According to r2SCAN+U shifted to the HSE06 gap, AgNiF$_{6}$ (space group R-3) has a long-wavelength refractive index of 3.16, a high-frequency relative permittivity of 9.98, an index of refraction at 589 nm of 1.23, a long-wavelength birefringence of 0.073, an optical birefringence at 589 nm of 0.410 and a direct absorption edge (α = 1 μm⁻¹) of 0.85 eV. At the r2SCAN level, Ac$_{2}$O$_{2}$S (space group P-3m1) shows a shortest Ac–O bond length of 2.50 Å and a shortest Ac–S bond length of 3.16 Å. According to r2SCAN, Rb3Cu2MgCl9 (space group P-3m1) has an E$_{form}$ of -1.6 eV atom⁻¹. At the r2SCAN level, Sc$_{5}$InGa$_{3}$ (space group P6$_{3}$/mcm) shows a net magnetic moment μ of 0.1 μB per atom. According to r2SCAN+rVV10, YInSe$_{2}$ (space group R3m) has an average volume per atom of 28 Å3/atom. At the r2SCAN+rVV10 shifted to the HSE06 gap level, Cs$_{2}$K$_{2}$HgSb$_{2}$ (space group R-3m) shows a long-wavelength refractive index of 2.42, a high-frequency relative permittivity of 5.87, an index of refraction at 589 nm of 3.34, a long-wavelength birefringence of 0.755, an optical birefringence at 589 nm of 1.983 and a direct absorption edge (α = 1 μm⁻¹) of 1.90 eV. According to r2SCAN, HfNb$_{3}$S$_{6}$ (space group P6$_{3}$22) has a 5d-projected electron count per Hf site in the occupied bands of 2.9, a 4d-projected electron count per Nb site in the occupied bands of 4.2, an occupied Nb 4d band centre relative to E$_{F}$ of -3.99 eV, a 3p-projected electron count per S site in the occupied bands of 4.4 and an occupied S 3p band centre relative to E$_{F}$ of -5.09 eV. At the r2SCAN+rVV10 level, LiTlRuCl$_{6}$ (space group P312) shows an E$_{form}$ of -1.2 eV atom⁻¹.